low quartz (SiO$_{2}$), nitrogen dopant on an oxygen site next to a germanium dopant on a silicon site (N$_{\mathrm{O}}$–Ge$_{\mathrm{Si}}$), spin-1/2 center with charge 0 and roughly C1 symmetry / DD-PBE0 on HSE06 geometries / total net spin on germanium atoms: 0.00 electrons / total net spin on nitrogen atoms: 0.92 electrons / total net spin on oxygen atoms: 0.07 electrons / total net spin on silicon atoms: 0.01 electrons
tetragonal GeO$_{2}$, germanium-site vacancy (V$_{\mathrm{Ge}}$), 0 charge state, spin-1, near-Cs symmetry / DD-PBE0 on HSE06 geometries (remark: a lower, rearranged state exists; the state is in doubt; the ground state is unsure) / total net spin on germanium atoms: 0.02 electrons / total net spin on oxygen atoms: 1.98 electrons
c-Si, germanium interstitial (Ge$_{\mathrm{i}}$), S = 1/2 center, net charge +1, symmetry ~C3v / PBEsol on HSE06 geometries (remark: this charge is never the stable one; probably depends on the cell's size) / total net spin on germanium atoms: 0.11 electrons / total net spin on silicon atoms: 0.89 electrons
β-Si3N4 (P63/m), Ge on Si's site next to interstitial O, charge -1, spin 1/2, about C1 symmetry / hybrid DFT (HSE06) (remark: this charge is never the stable one) / total net spin on germanium atoms: 0.00 electrons / total net spin on nitrogen atoms: 0.27 electrons / total net spin on oxygen atoms: 0.75 electrons / total net spin on silicon atoms: -0.01 electrons